Relaxed structures from a DFT study of these cases:
- a Si vacancy with added 4 H near the interface of amorphous SiO2 on amorphous InGaZnO4
- a Si vacancy near the interface of amorphous SiO2 on amorphous InGaZnO4

They can include metastable forms and reference structures, such as a clean host or a free molecule. Learned potentials proposed many of the starting structures, and made any amorphous part.

A periodic cell (Ga20H4In20O150Si34Zn20), relaxed in r2SCAN:
248
Lattice="11 0 0 0 11 0 0 0 26.3236" pbc="T T T"
O 4.784 10.305 0.028
Si 9.331 10.086 0.094
O 7.639 9.973 0.173
O 9.779 0.558 0.426
O 6.744 1.897 0.435
O 1.563 7.488 0.516
Zn 8.86 2.154 0.631
O 4.656 3.75 0.578
Zn 0.46 5.794 0.592
Ga 6.298 0.158 0.737
O 2.178 2.521 0.732
O 2.138 10.449 0.815
In 5.416 5.803 0.925
O 9.554 6.037 0.991
O 6.656 7.475 1.146
O 10.017 9.041 1.158
In 8.644 7.585 1.904
Ga 0.934 8.727 1.908
Zn 3.008 3.895 1.989
In 1.913 1.018 2.203
O 9.05 3.253 2.197
O 1.071 4.748 2.201
O 6.064 10.782 2.496
O 4.317 5.418 2.678
Zn 4.632 9.385 2.728
O 2.725 8.468 2.838
Ga 10.697 3.63 2.874
O 10.965 7.489 3.085
O 0.747 10.257 3.136
O 6.008 2.856 3.171
O 0.45 2.024 3.316
O 3.524 10.943 3.338
Zn 7.867 2.506 3.492
O 3.145 2.551 3.451
O 8.171 8.561 3.675
Ga 5.569 4.526 3.793
Zn 3.677 7.001 3.752
O 7.03 5.644 3.917
Zn 0.808 5.925 3.916
Zn 7.417 10.303 3.876
In 5.046 1.219 4.021
O 8.563 0.842 4.241
Ga 2.254 9.857 4.16
O 5.147 8.225 4.275
O 10.375 4.544 4.511
In 10.651 0.63 4.663
In 9.969 8.197 4.791
O 2.43 6.148 4.937
Zn 6.846 7.418 4.888
Ga 2.572 2.227 5.184
O 6.172 10.898 5.286
O 1.76 0.578 5.4
In 8.411 4.954 5.389
O 4.78 4.599 5.455
O 7.3 3.166 5.577
O 2.662 9.025 5.713
O 10.572 9.861 5.768
O 4.271 1.906 5.928
O 8.606 6.974 5.857
Zn 5.043 9.328 5.985
O 0.204 7.018 6.098
O 10.12 1.885 6.309
O 1.883 3.579 6.284
Zn 10.885 3.677 6.345
Ga 3.172 5.002 6.289
In 7.937 1.256 6.369
Ga 1.902 7.546 6.523
Ga 5.648 3.526 6.746
O 6.23 7.96 6.951
O 9.462 4.79 7.294
In 2.017 10.509 7.262
O 3.027 6.408 7.449
Ga 10.009 6.645 7.503
O 8.173 10.525 7.493
O 6.154 1.848 7.62
Zn 10.045 9.848 7.648
O 4.253 10.165 7.58
Ga 4.526 0.984 7.682
O 6.612 4.934 7.654
O 4.024 3.933 7.908
Ga 7.523 8.85 7.911
O 2.762 1.291 8.22
O 1.576 8.637 8.178
Zn 10.378 1.682 8.341
O 9.225 8.14 8.289
Ga 2.41 3.068 8.449
Zn 5.659 6.617 8.354
O 0.333 0.019 8.455
O 8.51 2.241 8.458
Ga 7.974 4.047 8.606
O 0.569 3.277 8.742
O 0.369 6.178 8.772
Ga 6.853 1.474 9.42
In 2.286 6.981 9.406
O 4.357 7.644 9.476
O 6.851 9.093 9.623
O 5.054 0.727 9.69
Ga 10.778 4.699 9.656
In 4.767 9.625 9.759
O 6.645 3.314 9.92
Zn 4.861 4.13 9.862
O 8.943 4.944 9.925
Zn 0.932 9.669 9.975
O 3.139 3.078 10.247
O 6.254 6.093 10.435
O 3.473 5.596 10.604
O 2.83 10.145 10.718
O 10.313 10.342 10.831
O 7.692 0.71 10.875
In 3.131 1.152 10.935
In 8.377 9.602 10.94
O 1.383 8.021 11.096
Ga 7.915 5.878 11.216
O 0.54 5.007 11.313
Ga 4.766 6.773 11.314
O 9.766 2.558 11.398
Zn 2.366 4.296 11.542
O 8.924 7.332 11.694
Ga 10.559 0.922 11.778
In 7.737 2.695 11.815
O 1.258 1.626 11.928
O 4.735 8.553 11.998
O 5.701 2.578 12.323
In 0.099 6.945 12.336
Zn 10.608 3.843 12.595
O 7.608 4.684 12.59
In 2.667 8.954 12.722
O 7.587 9.497 12.852
O 3.6 1.161 13.015
O 4.548 5.761 13.113
O 9.918 0.112 13.376
O 2.167 6.89 13.429
Si 5.097 1.603 13.505
O 2.433 4.186 13.47
Ga 5.73 9.272 13.48
O 5.919 0.197 13.614
O 10.259 5.503 13.627
O 10.369 8.441 13.644
Zn 7.902 0.245 13.677
Zn 8.428 7.862 13.675
O 1.35 10.213 13.739
In 5.945 4.313 13.863
Si 3.087 5.638 13.925
In 1.888 2.008 13.966
O 8.214 2.137 14.005
O 10.866 2.703 14.141
Si 10.808 9.925 14.101
O 6.515 7.778 14.291
O 4.037 9.283 14.469
O 5.085 2.597 14.752
Si 9.47 2.566 14.963
Si 9.841 5.444 15.179
H 6.365 7.59 15.237
O 8.875 6.752 15.4
O 9.114 4.047 15.541
O 3.418 5.611 15.519
O 6.514 4.986 15.705
O 10.344 10.054 15.668
O 2.132 1.956 15.944
O 0.148 5.565 16.106
H 8.232 6.848 16.131
Si 4.05 9.685 16.053
O 9.706 1.57 16.213
H 6.687 4.21 16.246
O 5.35 10.633 16.245
H 6.523 6.087 16.413
O 7.875 10.785 16.428
Si 9.482 0.022 16.623
O 2.725 10.449 16.558
O 6.603 7.057 16.902
O 4.315 8.421 17.007
Si 2.449 0.956 17.135
O 4.397 3.717 17.114
Si 3.564 5.08 17.05
Si 6.495 0.2 17.208
O 6.291 1.8 17.382
Si 0.582 5.432 17.641
O 2.089 4.859 17.693
Si 5.303 7.415 17.799
O 3.758 1.373 18.025
Si 4.926 2.481 17.975
O 4.385 6.101 18.005
O 1.227 0.93 18.195
O 9.89 10.75 18.155
O 0.535 6.933 18.259
O 10.559 4.496 18.486
O 6.469 10.547 18.69
Si 10.889 0.683 19.034
O 5.835 8.056 19.207
O 10.042 2.035 19.311
O 5.339 3.013 19.455
O 2.579 8.058 19.544
Si 1.134 7.339 19.69
Si 10.326 3.544 19.774
Si 5.885 9.567 19.829
O 4.343 9.895 20.226
O 0.261 10.992 20.436
O 3.123 3.988 20.458
O 0.152 8.364 20.465
O 1.327 5.999 20.562
O 0.653 3.486 20.685
Si 4.702 3.805 20.694
O 9.109 4.098 20.714
Si 3.331 8.778 20.791
O 5.297 5.307 20.86
Si 1.767 4.551 21.1
O 6.706 9.74 21.206
Si 0.611 9.685 21.3
O 2.191 9.542 21.649
O 4.069 7.62 21.669
Si 5.03 6.375 22.046
O 4.949 2.979 22.059
Si 8.82 3.943 22.3
O 6.491 6.934 22.407
O 7.536 3.007 22.549
O 1.909 4.706 22.696
O 10.852 9.77 22.703
Si 6.763 10.328 22.735
O 8.914 8.007 22.846
O 6.083 0.794 22.851
Si 6.109 2.39 23.012
O 10.16 3.402 23.021
O 8.535 5.384 23.049
O 8.35 10.574 23.026
Si 7.853 6.865 23.23
O 4.37 5.557 23.309
Si 9.447 9.453 23.389
O 6.121 9.327 23.808
Si 2.922 5.063 23.89
O 5.781 2.832 24.539
Si 10.582 3.43 24.592
O 2.37 6.358 24.71
O 0.758 2.349 24.828
O 2.983 3.708 24.793
O 7.574 6.918 24.837
O 9.697 9.437 24.976
O 3.013 0.934 25.126
O 2.846 9.093 25.076
O 10.918 4.926 25.177
Si 2.267 2.377 25.438
O 9.151 3.161 25.35
In 8.714 5.262 25.637
In 6.192 8.461 25.637
Si 2.762 7.58 25.705
Si 3.176 10.484 25.893
Si 5.959 3.201 26.105
O 4.316 7.279 26.181
O 6.883 4.548 26.302

A periodic cell (Ga20H4In20O150Si34Zn20, charge +1, net moment 1 μB), relaxed in r2SCAN:
248
Lattice="11 0 0 0 11 0 0 0 26.3236" pbc="T T T"
O 6.879 4.564 0.01
Si 9.322 10.108 0.105
O 4.744 10.307 0.093
O 7.628 9.987 0.169
O 6.722 1.911 0.419
O 9.761 0.575 0.471
O 1.554 7.489 0.522
Zn 8.841 2.175 0.621
O 4.641 3.77 0.583
Zn 0.451 5.802 0.59
Ga 6.287 0.173 0.735
O 2.158 2.519 0.74
O 2.087 10.433 0.824
In 5.408 5.821 0.931
O 9.546 6.045 1.002
O 6.634 7.504 1.169
O 10.007 9.056 1.167
In 8.633 7.598 1.897
Ga 0.935 8.752 1.889
Zn 3.017 3.895 1.977
In 1.908 1.022 2.207
O 9.067 3.256 2.201
O 1.08 4.754 2.201
O 6.079 10.803 2.503
O 4.326 5.428 2.691
Zn 4.643 9.393 2.693
O 2.74 8.476 2.829
Ga 10.712 3.635 2.876
O 10.986 7.505 3.083
O 6.03 2.866 3.18
O 0.749 10.264 3.158
O 3.53 10.951 3.331
O 0.481 2.045 3.355
O 3.171 2.559 3.45
Zn 7.884 2.503 3.485
Zn 3.693 7.015 3.747
O 8.177 8.558 3.689
Ga 5.58 4.535 3.792
O 7.041 5.653 3.935
Zn 0.83 5.937 3.89
Zn 7.433 10.307 3.863
In 5.057 1.226 4.009
Ga 2.274 9.849 4.146
O 8.579 0.845 4.245
O 5.16 8.247 4.269
O 10.39 4.553 4.518
In 10.664 0.63 4.668
In 9.986 8.202 4.782
O 2.441 6.163 4.939
Zn 6.857 7.425 4.885
Ga 2.582 2.23 5.173
O 6.2 10.916 5.293
O 1.769 0.586 5.415
In 8.427 4.951 5.386
O 4.794 4.601 5.458
O 7.316 3.164 5.6
O 2.67 9.036 5.713
O 10.534 9.873 5.784
O 4.285 1.906 5.931
O 8.633 6.97 5.88
Zn 5.064 9.34 5.968
O 0.218 7.039 6.102
O 10.12 1.883 6.324
O 1.899 3.576 6.288
Zn 10.899 3.675 6.327
Ga 3.184 5.001 6.28
In 7.928 1.232 6.359
Ga 1.926 7.54 6.5
Ga 5.662 3.515 6.736
O 6.242 7.963 6.945
O 9.469 4.778 7.309
In 2.04 10.512 7.256
O 3.061 6.415 7.44
Ga 9.999 6.658 7.481
O 6.173 1.846 7.639
O 4.282 10.162 7.578
O 8.15 10.545 7.566
Ga 4.552 0.981 7.67
O 6.608 4.92 7.674
Zn 10.031 9.862 7.657
O 4.039 3.931 7.909
Ga 7.523 8.844 7.926
O 1.604 8.645 8.182
O 2.796 1.275 8.254
Zn 10.399 1.684 8.332
Zn 5.623 6.603 8.298
O 9.229 8.148 8.318
Ga 2.435 3.059 8.445
O 0.348 0.017 8.46
O 8.532 2.212 8.497
Ga 7.987 4.027 8.595
O 0.595 3.267 8.74
O 0.365 6.188 8.75
Ga 6.898 1.426 9.435
In 2.282 6.972 9.386
O 4.368 7.641 9.466
Ga 10.782 4.699 9.614
O 5.104 0.699 9.716
O 6.863 9.056 9.653
In 4.781 9.615 9.747
Zn 4.898 4.133 9.831
O 6.675 3.278 9.928
O 8.948 4.913 9.939
Zn 0.948 9.648 9.935
O 3.182 3.07 10.249
O 6.237 6.043 10.429
O 3.46 5.606 10.579
O 2.837 10.137 10.72
O 10.334 10.3 10.814
In 3.166 1.144 10.925
In 8.439 9.46 10.936
O 7.735 0.661 10.951
O 1.359 8.018 11.079
Ga 7.906 5.873 11.189
O 0.551 4.994 11.271
Ga 4.761 6.779 11.275
O 9.802 2.519 11.364
Zn 2.377 4.297 11.504
O 8.906 7.33 11.681
Ga 10.592 0.884 11.757
In 7.779 2.734 11.778
O 1.287 1.593 11.926
O 4.728 8.551 11.996
O 5.732 2.557 12.303
In 0.099 6.921 12.325
Zn 10.664 3.802 12.552
O 7.62 4.699 12.593
In 2.649 8.958 12.691
O 7.603 9.432 12.887
O 3.627 1.16 13.032
O 4.548 5.763 13.068
O 9.889 0.063 13.329
O 2.445 4.195 13.437
O 2.17 6.901 13.394
Zn 7.909 0.26 13.478
Si 5.131 1.599 13.496
Ga 5.685 9.266 13.485
O 5.95 0.179 13.592
O 10.357 5.433 13.593
O 10.309 8.392 13.65
O 1.294 10.155 13.729
In 5.917 4.309 13.776
Zn 8.385 7.807 13.783
O 8.215 2.112 13.946
Si 3.088 5.652 13.886
In 1.914 2.047 13.955
O 10.862 2.631 14.083
Si 10.755 9.881 14.101
O 6.435 7.729 14.251
O 4.011 9.325 14.468
O 5.15 2.613 14.736
Si 9.473 2.528 14.918
Si 9.809 5.452 15.12
H 6.386 7.652 15.236
O 8.656 6.567 15.262
O 9.13 4.011 15.483
O 3.456 5.645 15.465
H 7.408 5.726 15.501
O 6.581 5.128 15.626
O 10.26 10.017 15.651
O 2.148 2.165 15.93
Si 3.971 9.79 16.041
O 0.067 5.651 16.11
O 9.679 1.536 16.169
H 6.85 4.393 16.193
O 5.321 10.654 16.262
O 2.672 10.645 16.442
O 7.842 10.765 16.534
Si 9.447 0.006 16.636
O 6.464 7.663 16.873
Si 3.584 5.145 17.006
Si 2.429 1.125 17.101
O 4.472 3.812 17.073
O 4.068 8.544 17.062
H 7.331 7.404 17.194
Si 6.453 0.221 17.252
O 6.284 1.831 17.386
O 2.099 4.938 17.625
Si 0.573 5.487 17.622
Si 5.135 7.62 17.838
O 4.427 6.185 17.928
O 3.741 1.491 18.003
Si 4.943 2.564 17.965
O 1.202 1.079 18.143
O 9.935 10.766 18.147
O 0.545 6.974 18.273
O 10.586 4.52 18.478
O 6.351 10.605 18.747
Si 10.902 0.742 19.014
O 10.015 2.065 19.312
O 5.67 8.135 19.288
O 5.344 3.106 19.44
O 2.566 8.08 19.622
Si 1.108 7.371 19.723
Si 10.327 3.575 19.77
Si 5.785 9.651 19.915
O 0.339 0.035 20.387
O 3.11 4.054 20.425
O 4.258 9.976 20.355
O 0.112 8.407 20.468
O 1.27 6.024 20.59
O 0.652 3.496 20.683
Si 4.686 3.874 20.687
O 9.112 4.144 20.706
O 5.267 5.379 20.873
Si 3.28 8.809 20.892
Si 1.752 4.577 21.101
Si 0.569 9.733 21.299
O 6.659 9.79 21.257
O 2.117 9.534 21.743
O 4.036 7.66 21.761
O 4.93 3.034 22.043
Si 5.009 6.413 22.092
Si 8.809 3.977 22.291
O 6.471 6.976 22.443
O 7.517 3.046 22.527
O 1.919 4.707 22.696
O 10.748 9.89 22.656
Si 6.689 10.376 22.791
O 6.024 0.849 22.872
O 8.885 8.056 22.866
Si 6.085 2.447 23.005
O 10.143 3.426 23.016
O 8.527 5.418 23.046
O 8.265 10.613 23.119
Si 7.844 6.894 23.247
O 4.371 5.562 23.343
Si 9.398 9.509 23.409
O 6.018 9.379 23.849
Si 2.917 5.058 23.903
O 5.771 2.903 24.531
Si 10.562 3.439 24.588
O 2.356 6.349 24.724
O 0.732 2.353 24.832
O 2.966 3.699 24.8
O 7.57 6.941 24.856
O 9.714 9.479 24.985
O 2.987 0.925 25.147
O 2.833 9.091 25.086
O 10.9 4.931 25.183
O 9.126 3.173 25.338
Si 2.241 2.373 25.443
In 8.706 5.274 25.643
In 6.171 8.471 25.648
Si 2.751 7.577 25.709
Si 3.146 10.477 25.912
Si 5.945 3.227 26.105
O 4.306 7.283 26.186

A periodic cell (Ga20H4In20O150Si34Zn20, charge +1, net moment 1 μB), relaxed in r2SCAN:
248
Lattice="11 0 0 0 11 0 0 0 26.3236" pbc="T T T"
Si 9.335 10.085 0.099
O 4.768 10.287 0.068
O 7.641 9.965 0.173
O 6.74 1.888 0.439
O 9.779 0.551 0.463
O 1.566 7.471 0.522
Zn 8.857 2.149 0.63
O 4.654 3.741 0.587
Zn 0.461 5.782 0.591
Ga 6.3 0.148 0.74
O 2.171 2.502 0.742
O 2.115 10.419 0.827
In 5.417 5.796 0.927
O 9.556 6.024 1
O 6.645 7.477 1.163
O 10.021 9.031 1.158
In 8.641 7.579 1.894
Ga 0.941 8.729 1.893
Zn 3.021 3.877 1.984
In 1.915 1.004 2.208
O 9.068 3.242 2.201
O 1.085 4.737 2.203
O 6.075 10.777 2.504
O 4.329 5.409 2.688
Zn 4.644 9.373 2.711
O 2.744 8.457 2.835
Ga 10.714 3.619 2.876
O 10.987 7.487 3.085
O 6.025 2.846 3.183
O 0.752 10.244 3.155
O 0.478 2.024 3.345
O 3.532 10.933 3.343
O 3.167 2.541 3.457
Zn 7.881 2.491 3.484
O 8.179 8.542 3.68
Ga 5.58 4.517 3.794
Zn 3.695 6.993 3.751
O 7.041 5.634 3.932
Zn 0.83 5.92 3.895
Zn 7.436 10.291 3.862
In 5.058 1.208 4.02
O 8.576 0.834 4.24
Ga 2.272 9.832 4.151
O 5.16 8.226 4.283
O 10.393 4.536 4.517
In 10.661 0.617 4.665
In 9.984 8.187 4.782
O 2.44 6.143 4.943
Zn 6.861 7.41 4.884
Ga 2.579 2.211 5.18
O 6.206 10.898 5.295
O 1.76 0.569 5.42
In 8.428 4.935 5.385
O 4.793 4.583 5.46
O 7.315 3.151 5.598
O 2.659 9.021 5.718
O 10.499 9.867 5.784
O 4.277 1.885 5.938
O 8.629 6.954 5.872
Zn 5.071 9.327 5.978
O 0.216 7.026 6.102
O 10.119 1.872 6.318
O 1.898 3.56 6.298
Zn 10.895 3.664 6.331
Ga 3.183 4.985 6.283
In 7.932 1.218 6.359
Ga 1.923 7.525 6.508
Ga 5.665 3.503 6.741
O 6.246 7.958 6.96
O 9.468 4.769 7.311
In 2.034 10.498 7.264
O 3.063 6.4 7.443
Ga 9.997 6.647 7.482
O 6.172 1.834 7.63
O 4.272 10.149 7.577
O 8.128 10.549 7.606
Ga 4.548 0.969 7.682
O 6.604 4.91 7.678
Zn 10.017 9.86 7.663
O 4.04 3.919 7.914
Ga 7.519 8.835 7.955
O 1.6 8.628 8.186
O 2.788 1.265 8.267
Zn 10.4 1.675 8.328
Zn 5.611 6.587 8.289
O 9.228 8.137 8.309
Ga 2.43 3.054 8.446
O 0.341 0.004 8.463
O 8.535 2.211 8.49
Ga 7.982 4.019 8.606
O 0.591 3.259 8.75
O 0.364 6.177 8.755
Ga 6.909 1.402 9.414
In 2.279 6.961 9.39
O 4.37 7.624 9.467
Ga 10.773 4.691 9.62
O 5.101 0.686 9.701
O 6.86 9.029 9.684
In 4.778 9.603 9.746
Zn 4.9 4.115 9.839
O 6.674 3.254 9.927
O 8.94 4.919 9.941
Zn 0.937 9.636 9.942
O 3.176 3.066 10.253
O 6.225 6.007 10.452
O 3.443 5.601 10.593
O 2.831 10.121 10.713
O 10.327 10.288 10.836
O 7.726 0.641 10.931
In 3.139 1.131 10.903
In 8.416 9.484 10.98
O 1.364 8.006 11.091
Ga 7.9 5.863 11.211
O 0.533 4.991 11.283
Ga 4.755 6.766 11.275
O 9.784 2.526 11.381
Zn 2.357 4.286 11.506
Ga 10.569 0.886 11.748
O 8.892 7.328 11.701
In 7.76 2.686 11.778
O 1.264 1.602 11.922
O 4.726 8.538 11.992
O 5.715 2.527 12.3
In 0.08 6.928 12.319
Zn 10.632 3.815 12.565
O 7.619 4.661 12.598
In 2.651 8.943 12.693
O 3.6 1.115 13.005
O 7.623 9.435 12.963
O 4.531 5.739 13.083
O 9.892 0.099 13.349
O 2.422 4.176 13.443
O 2.161 6.886 13.426
Si 5.095 1.564 13.482
Ga 5.698 9.225 13.483
O 5.931 0.154 13.595
Zn 7.9 0.256 13.614
O 10.319 5.456 13.597
O 10.321 8.43 13.634
In 5.901 4.275 13.74
O 1.314 10.173 13.72
Zn 8.409 7.824 13.827
In 1.895 2.027 13.943
Si 3.071 5.627 13.899
O 8.193 2.129 13.991
O 10.847 2.69 14.128
O 6.451 7.617 14.147
Si 10.774 9.915 14.095
O 4.033 9.262 14.477
O 5.069 2.588 14.711
Si 9.454 2.565 14.944
Si 9.816 5.508 15.137
H 6.358 7.46 15.121
O 8.783 6.709 15.333
O 9.069 4.07 15.487
O 3.463 5.586 15.482
O 6.579 4.786 15.715
O 10.308 10.066 15.653
H 7.515 4.462 15.791
O 2.131 2.093 15.922
Si 3.989 9.731 16.048
O 0.111 5.553 16.102
O 9.668 1.581 16.204
H 6.002 4.233 16.285
O 5.329 10.612 16.259
O 7.852 10.779 16.449
O 2.684 10.576 16.455
Si 9.455 0.03 16.624
O 6.444 7.508 16.754
H 7.282 7.041 16.863
Si 3.572 5.095 17.026
Si 2.411 1.057 17.095
O 4.506 3.77 17.086
O 4.11 8.492 17.071
Si 6.473 0.181 17.227
O 6.27 1.786 17.389
Si 0.58 5.421 17.627
O 2.104 4.852 17.652
Si 5.187 7.537 17.796
O 4.427 6.126 17.939
O 3.711 1.453 18.007
Si 4.931 2.495 17.991
O 1.181 1.005 18.135
O 9.886 10.758 18.147
O 0.565 6.917 18.255
O 10.58 4.476 18.486
O 6.425 10.545 18.712
Si 10.881 0.701 19.02
O 5.761 8.067 19.226
O 10.014 2.033 19.328
O 5.332 3.036 19.461
O 2.587 8.022 19.588
Si 1.127 7.324 19.704
Si 10.325 3.54 19.786
Si 5.846 9.578 19.867
O 4.308 9.903 20.271
O 3.115 4.005 20.444
O 0.14 8.365 20.448
O 0.313 10.991 20.391
O 1.285 5.981 20.579
O 0.655 3.461 20.691
Si 4.689 3.822 20.708
O 9.114 4.114 20.72
Si 3.314 8.766 20.839
O 5.282 5.323 20.871
Si 1.756 4.54 21.11
O 6.687 9.733 21.228
Si 0.596 9.687 21.286
O 4.067 7.624 21.721
O 2.161 9.518 21.683
O 4.935 2.988 22.064
Si 5.027 6.375 22.078
Si 8.817 3.945 22.306
O 6.491 6.93 22.43
O 7.524 3.016 22.541
O 1.918 4.685 22.703
O 10.806 9.81 22.665
O 6.059 0.801 22.847
Si 6.732 10.331 22.758
O 8.907 8.014 22.861
Si 6.099 2.397 23.014
O 10.154 3.392 23.023
O 8.54 5.384 23.064
O 8.314 10.578 23.06
Si 7.857 6.864 23.248
O 4.375 5.54 23.331
Si 9.43 9.468 23.394
O 6.078 9.336 23.827
Si 2.923 5.041 23.904
O 5.779 2.834 24.544
Si 10.576 3.414 24.595
O 2.366 6.336 24.719
O 0.75 2.331 24.834
O 2.979 3.685 24.804
O 7.579 6.917 24.855
O 9.716 9.458 24.976
O 3.004 0.911 25.145
O 2.844 9.075 25.084
O 10.914 4.907 25.184
O 9.142 3.148 25.347
Si 2.258 2.356 25.446
In 8.716 5.249 25.643
In 6.185 8.451 25.644
Si 2.762 7.561 25.708
Si 3.165 10.461 25.909
Si 5.957 3.194 26.111
O 4.317 7.263 26.182
O 6.883 4.539 26.314

A periodic cell (Ga20H4In20O150Si34Zn20, charge +1, net moment 1 μB), relaxed in r2SCAN:
248
Lattice="11 0 0 0 11 0 0 0 26.3236" pbc="T T T"
Si 9.336 10.099 0.09
O 4.744 10.286 0.113
O 7.641 9.975 0.171
O 6.728 1.894 0.426
O 9.776 0.561 0.479
O 1.573 7.466 0.533
Zn 8.845 2.156 0.623
O 4.648 3.75 0.591
Zn 0.463 5.787 0.592
Ga 6.293 0.153 0.74
O 2.156 2.502 0.751
O 2.081 10.411 0.831
In 5.426 5.802 0.938
O 9.561 6.021 1.022
O 10.029 9.036 1.136
O 6.673 7.472 1.16
In 8.665 7.593 1.911
Ga 0.939 8.754 1.886
Zn 3.021 3.885 1.976
In 1.883 1.008 2.213
O 9.075 3.238 2.204
O 1.082 4.744 2.212
O 6.069 10.806 2.512
O 4.326 5.425 2.691
Zn 4.618 9.407 2.694
O 2.716 8.478 2.846
Ga 10.712 3.63 2.892
O 10.964 7.512 3.091
O 6.033 2.87 3.198
O 0.736 10.274 3.159
O 3.507 10.954 3.341
O 0.49 2.051 3.398
Zn 7.881 2.483 3.471
O 3.178 2.565 3.459
Zn 3.684 7.015 3.743
O 8.181 8.571 3.692
Ga 5.575 4.539 3.804
O 7.037 5.658 3.932
Zn 0.819 5.941 3.883
Zn 7.406 10.308 3.892
In 5.035 1.234 4.01
Ga 2.249 9.853 4.166
O 8.565 0.843 4.261
O 5.149 8.252 4.256
O 10.379 4.559 4.527
In 10.648 0.63 4.701
In 9.975 8.2 4.807
O 2.423 6.174 4.939
Zn 6.842 7.436 4.873
Ga 2.565 2.242 5.17
O 6.157 10.929 5.304
O 1.77 0.596 5.433
In 8.421 4.968 5.381
O 4.786 4.63 5.467
O 7.287 3.192 5.636
O 2.689 9.034 5.726
O 10.651 9.842 5.787
O 4.273 1.93 5.945
O 8.603 6.991 5.897
Zn 5.018 9.341 5.969
O 0.193 7.016 6.132
O 10.079 1.902 6.335
O 1.88 3.581 6.299
Ga 3.166 5.018 6.277
In 7.893 1.264 6.377
Zn 10.873 3.686 6.354
Ga 1.897 7.553 6.511
Ga 5.642 3.535 6.748
O 6.215 7.974 6.934
O 9.421 4.788 7.318
In 2.034 10.515 7.267
O 8.232 10.499 7.39
O 3.012 6.412 7.452
Ga 9.991 6.649 7.531
O 4.269 10.192 7.599
Ga 4.542 1.008 7.667
O 6.153 1.877 7.697
O 6.564 4.924 7.735
Zn 10.081 9.834 7.654
O 4.004 3.937 7.896
Ga 7.524 8.874 7.852
O 1.565 8.642 8.182
O 2.791 1.291 8.293
Zn 10.354 1.677 8.331
Zn 5.655 6.652 8.34
Ga 2.383 3.082 8.411
O 9.202 8.147 8.353
O 0.355 0.042 8.451
O 8.483 2.223 8.563
Ga 7.974 4.047 8.607
O 0.547 3.274 8.721
O 0.337 6.171 8.808
In 2.273 6.974 9.397
O 4.344 7.68 9.463
Ga 6.843 1.506 9.555
O 6.86 9.215 9.559
Ga 10.782 4.668 9.695
O 5.082 0.739 9.784
Zn 4.831 4.156 9.779
In 4.772 9.649 9.761
Zn 0.931 9.652 9.95
O 6.605 3.351 10.028
O 8.937 4.909 9.962
O 3.107 3.105 10.23
O 6.313 6.242 10.404
O 3.537 5.606 10.569
O 2.815 10.129 10.711
O 10.248 10.314 10.712
In 3.054 1.152 10.8
In 8.446 9.345 10.863
O 7.729 0.852 11.091
O 1.39 8.023 11.1
Ga 7.937 5.938 11.174
O 0.619 5.012 11.302
Ga 4.785 6.826 11.269
O 9.865 2.659 11.387
Ga 10.449 0.916 11.622
Zn 2.477 4.322 11.572
O 9 7.342 11.651
In 7.85 2.908 11.838
O 1.202 1.471 11.861
O 4.733 8.58 11.996
In 0.157 6.904 12.346
O 5.729 2.73 12.517
O 7.594 4.846 12.62
Zn 10.923 3.772 12.659
In 2.67 8.978 12.698
O 7.533 9.43 12.733
O 3.59 1.159 12.904
O 4.534 5.858 13.106
Zn 7.862 0.32 13.185
O 9.894 0.097 13.26
Si 5.048 1.552 13.456
O 2.388 4.301 13.461
O 2.158 6.99 13.481
Ga 5.724 9.264 13.485
O 5.908 0.2 13.582
O 10.32 5.446 13.605
O 10.374 8.439 13.595
Zn 8.431 7.893 13.684
O 1.309 10.258 13.788
In 1.721 1.466 13.928
O 8.227 2.146 13.904
In 5.96 4.539 13.897
Si 3.065 5.706 13.93
Si 10.729 9.932 14.06
O 10.91 2.595 14.188
O 6.538 7.828 14.364
O 4.011 9.318 14.461
O 5.075 2.655 14.662
Si 9.454 2.509 14.915
Si 9.878 5.405 15.146
O 8.89 6.707 15.336
H 6.416 7.659 15.319
O 9.113 4.014 15.478
O 3.482 5.648 15.508
O 10.24 10.05 15.605
O 2.389 1.782 15.782
O 6.545 4.914 15.783
H 7.279 4.326 16.008
O 0.145 5.526 16.113
H 8.324 6.861 16.117
Si 4.045 9.637 16.072
O 9.589 1.534 16.188
O 5.304 10.637 16.249
H 6.608 6.095 16.502
O 7.821 10.692 16.548
Si 9.408 10.987 16.626
O 2.715 10.336 16.662
O 4.345 3.658 17.027
Si 3.583 5.068 17.03
O 6.681 7.036 16.963
O 4.379 8.341 16.953
Si 2.498 0.902 17.111
Si 6.441 0.178 17.25
O 6.264 1.789 17.357
O 2.107 4.876 17.671
Si 0.584 5.403 17.651
Si 5.341 7.375 17.826
O 1.187 1.042 18.04
O 3.758 1.355 18.045
Si 4.914 2.486 17.96
O 4.449 6.038 18.002
O 9.939 10.719 18.119
O 0.494 6.898 18.27
O 10.588 4.431 18.481
O 6.347 10.572 18.744
Si 10.931 0.68 18.971
O 5.816 8.052 19.227
O 10.046 1.989 19.322
O 5.314 3.071 19.415
O 2.537 7.98 19.585
Si 1.066 7.306 19.715
Si 10.344 3.498 19.786
Si 5.813 9.557 19.874
O 4.265 9.841 20.263
O 0.425 10.969 20.322
O 3.125 4.077 20.449
O 0.091 8.362 20.453
O 1.207 5.968 20.602
O 0.676 3.432 20.692
Si 4.697 3.838 20.683
O 9.123 4.066 20.709
Si 3.28 8.706 20.838
O 5.345 5.311 20.888
Si 1.745 4.544 21.118
O 6.637 9.733 21.247
Si 0.592 9.681 21.269
O 4.045 7.567 21.708
O 2.137 9.443 21.71
O 4.929 2.976 22.029
Si 5.039 6.353 22.087
Si 8.811 3.938 22.295
O 7.515 3.016 22.546
O 6.478 6.955 22.466
O 10.763 9.882 22.617
O 1.909 4.683 22.713
Si 6.692 10.335 22.771
O 6.026 0.808 22.864
O 8.909 8.032 22.856
Si 6.081 2.405 23.004
O 10.147 3.394 23.026
O 8.541 5.393 23.021
O 8.273 10.586 23.069
Si 7.87 6.869 23.239
O 4.381 5.511 23.335
Si 9.414 9.497 23.377
Si 2.925 5.029 23.908
O 6.04 9.352 23.855
O 5.757 2.856 24.532
Si 10.567 3.421 24.595
O 2.38 6.326 24.732
O 0.734 2.331 24.844
O 2.97 3.673 24.81
O 7.611 6.92 24.852
O 9.723 9.496 24.957
O 2.842 9.069 25.096
O 2.988 0.903 25.161
O 10.908 4.913 25.187
O 9.132 3.16 25.349
Si 2.243 2.351 25.453
In 6.203 8.443 25.648
In 8.716 5.258 25.662
Si 2.769 7.554 25.718
Si 3.15 10.454 25.925
Si 5.944 3.203 26.1
O 4.326 7.267 26.195
O 6.876 4.543 26.311
